We ran LAK on SrCa2In2Ge in Cmcm (structure optimized with r2SCAN, axes chosen so that c > b > a) and found that its ballistic conductance per area (across the (001) plane) is 0.108 ×10¹⁵ S/m², its ballistic conductance per area (across the (100) plane) is 0.380 ×10¹⁵ S/m², its ballistic conductance per area (across the (010) plane) is 0.0970 ×10¹⁵ S/m², its ballistic conductance per area (across the (110) plane) is 0.357 ×10¹⁵ S/m², its ballistic conductance per area (across the (101) plane) is 0.361 ×10¹⁵ S/m² and its ballistic conductance per area (across the (011) plane) is 0.115 ×10¹⁵ S/m².
When YMgPd in P-62m (r²SCAN geometry) is calculated with r2SCAN, the ballistic conductance per area (across the (0001) plane) is 0.589 ×10¹⁵ S/m², the ballistic conductance per area (across the (10-10) plane) is 0.341 ×10¹⁵ S/m², the ballistic conductance per area (across the (11-20) plane) is 0.341 ×10¹⁵ S/m² and the ballistic conductance per area (across the (10-11) plane) is 0.557 ×10¹⁵ S/m².
We ran HSE06 on B20 PtGa (r²SCAN geometry) and found that its ballistic conductance per area (across the (001) plane) is 0.279 ×10¹⁵ S/m², its ballistic conductance per area (across the (110) plane) is 0.278 ×10¹⁵ S/m² and its ballistic conductance per area (across the (111) plane) is 0.283 ×10¹⁵ S/m².
We ran r²SCAN + SOC on Li2IrGa in F-43m (r²SCAN geometry) and found that its ballistic conductance per area (across the (001) plane) is 0.725 ×10¹⁵ S/m², its ballistic conductance per area (across the (110) plane) is 0.704 ×10¹⁵ S/m² and its ballistic conductance per area (across the (111) plane) is 0.696 ×10¹⁵ S/m².
We ran HSE06 on BaPdSb2 in Cmcm (at the r2SCAN equilibrium geometry, lattice constants ordered a < c < b) (remark: without dispersion, so weakly bound layers or chains may lie too far apart) and found that its ballistic conductance per area (across the (001) plane) is 0.316 ×10¹⁵ S/m², its ballistic conductance per area (across the (100) plane) is 0.252 ×10¹⁵ S/m², its ballistic conductance per area (across the (010) plane) is 0.135 ×10¹⁵ S/m², its ballistic conductance per area (across the (110) plane) is 0.247 ×10¹⁵ S/m², its ballistic conductance per area (across the (101) plane) is 0.301 ×10¹⁵ S/m² and its ballistic conductance per area (across the (011) plane) is 0.310 ×10¹⁵ S/m².
When NaAuIn2 in Cmcm (at the r2SCAN equilibrium geometry, lattice constants ordered a < c < b) is calculated with r2SCAN, the ballistic conductance per area (across the (001) plane) is 0.475 ×10¹⁵ S/m², the ballistic conductance per area (across the (100) plane) is 0.465 ×10¹⁵ S/m², the ballistic conductance per area (across the (010) plane) is 0.313 ×10¹⁵ S/m², the ballistic conductance per area (across the (110) plane) is 0.443 ×10¹⁵ S/m², the ballistic conductance per area (across the (101) plane) is 0.452 ×10¹⁵ S/m² and the ballistic conductance per area (across the (011) plane) is 0.420 ×10¹⁵ S/m².
We ran HSE06 on YCoSi2 in Cmcm (DFT-r2SCAN optimised structure, c0 < a0 < b0) and found that its ballistic conductance per area (across the (111) plane) is 0.680 ×10¹⁵ S/m².
We ran r²SCAN + SOC on filled skutterudite LaOs4P12 in Im-3 (r2SCAN structure) and found that its ballistic conductance per area (across the (001) plane) is 0.173 ×10¹⁵ S/m², its ballistic conductance per area (across the (110) plane) is 0.179 ×10¹⁵ S/m² and its ballistic conductance per area (across the (111) plane) is 0.184 ×10¹⁵ S/m².
We ran r²SCAN + SOC on Zr3AlN in Cmcm (at the r2SCAN equilibrium geometry, lattice constants ordered a < c < b) and found that its ballistic conductance per area (across the (111) plane) is 0.654 ×10¹⁵ S/m².
We ran r2SCAN on Ta3Sb in Pm-3n (r²SCAN geometry) and found that its ballistic conductance per area (across the (001) plane) is 0.235 ×10¹⁵ S/m², its ballistic conductance per area (across the (110) plane) is 0.245 ×10¹⁵ S/m² and its ballistic conductance per area (across the (111) plane) is 0.253 ×10¹⁵ S/m².
When rock-salt ScSb in Fm-3m (r2SCAN structure) is calculated with r2SCAN (remark: without dispersion, so weakly bound layers or chains may lie too far apart), the ballistic conductance per area (across the (001) plane) is 0.147 ×10¹⁵ S/m², the ballistic conductance per area (across the (110) plane) is 0.150 ×10¹⁵ S/m² and the ballistic conductance per area (across the (111) plane) is 0.153 ×10¹⁵ S/m².
We ran HSE06 on LuNiB4 in Pbam (DFT-r2SCAN optimised structure, c0 < a0 < b0) and found that its ballistic conductance per area (across the (001) plane) is 0.561 ×10¹⁵ S/m², its ballistic conductance per area (across the (100) plane) is 0.401 ×10¹⁵ S/m², its ballistic conductance per area (across the (010) plane) is 0.281 ×10¹⁵ S/m², its ballistic conductance per area (across the (110) plane) is 0.377 ×10¹⁵ S/m², its ballistic conductance per area (across the (101) plane) is 0.525 ×10¹⁵ S/m² and its ballistic conductance per area (across the (011) plane) is 0.547 ×10¹⁵ S/m².